When neutral antisite Si on the Mo sublattice (SiMo) in C3MoSi2 (space group #186) (48-site supercell) is calculated with HSE, the density of states within about 0.4 eV of the Fermi level is 0.215 states/eV per atom.
We ran PET-MAD-S 1.6 (machine-learned potential) on AsPPd6Pt2 (space group #8) and found that its volume is 15.6 Å³/atom.
We ran HSE12 on BNi2 (space group #140) and found that its density of states within about 0.4 eV of the Fermi level is 0.327 states/eV per atom.
We ran LAK on WNi2Si3 (space group Pmc21) (remark: doubtful: it includes the strain energy of another functional's geometry) and found that its energy of formation is -0.24 eV/atom.
We ran HISS on a neutral Pd-on-Pt antisite (site 2 of 5) in MnPt14Pd (space group P4/mmm) (32-atom cell) and found that its density of states within about 0.4 eV of the Fermi level is 0.497 states/eV per atom, its spin polarisation near the Fermi level is -46.64 %, its net spin moment of the cell is 25.2 μB and its largest spin moment on one atom is 4.412 μB.
When the (001) facet of Nb2O6Sn (space group #15) (d_slab = 11.1 Å) is calculated with HSE, the mean distance to the nearest neighbour is 1.874 Å, the distance between the film's outermost nuclei is 10.71 Å and the shortest distance between two atoms is 1.696 Å.
When Ca2AlTaO6 (space group P21/c) is calculated with GGA-PBEsol, the mean electron mass is 1.40 m_e.
When BPd6Y2 (space group #123) is calculated with HISS, the density of states within about 0.4 eV of the Fermi level is 0.275 states/eV per atom.
When the (010) facet of CuGeO3 (space group #14) (d_slab = 6.8 Å) is calculated with HISS, the ionization energy is 8.82 eV.
When neutral antisite Mo on the Se sublattice (MoSe) (site 1 of 4) in MoS2Se2Ta (space group #156) (36-atom supercell, elemental reference states) is calculated with PET-MAD-S 1.6 (machine-learned potential) (remark: doubtful: it includes the strain energy of another functional's geometry), the defect formation energy is 4.43 eV.
We ran HSE on a neutral O-site vacancy (VO) (next to 2 Ti) in O9SnSr3Ti2 (space group #164) (30-site supercell) (remark: doubtful: the moment doesn't fit the electron count, so bands are partly filled on this k-mesh) and found that its calculated widest gap near the Fermi level is 2.587 eV, its calculated gap between filled and empty levels is 0.000 eV, its net spin moment of the cell is 1.5 μB and its largest spin moment on one atom is 0.242 μB.
When Br8I4KRb3Te2 (space group #6) is calculated with HSE, the calculated band gap is 2.47 eV.
We ran TM on a neutral Al-site vacancy (VAl) in AlGaPt2Zr2 (space group #187) (36-atom supercell, elemental reference states) (remark: doubtful: it includes the strain energy of another functional's geometry) and found that its defect formation energy is 2.71 eV.
When C4NbSiTa2 (space group #156) is calculated with PET-MAD-S 1.6 (machine-learned potential), the elastic constant C44 is 79.37 GPa, the Poisson's ratio (Hill average) is 0.305, the longitudinal speed of sound in a polycrystal is 6.345 km/s, the transverse speed of sound in a polycrystal is 3.361 km/s and the elastic Debye temperature is 473.4 K.
We ran HISS on Au3Ca2Ga4In (space group #115) and found that its density of states within about 0.4 eV of the Fermi level is 0.324 states/eV per atom.
When Hg2SSe5Te2Zn6 (space group #1) (near pair) is calculated with HSE (remark: doubtful: the reference from which the result counts may be unsound), the interaction energy of the pair (negative for attraction) is -0.079 eV.